Computed values

[HSE06] triclinic IrPuH3 (P-1): calculated E_gap = 0.6 eV